First-principles data

Crystal	Symmetry	System	Functional	DOS near E_F (about ±0.4 eV) [states/eV per atom]
Ta2PdAl3	P63/mmc	neutral Al-on-Pd antisite, 36-atom cell	HSEsol	0.263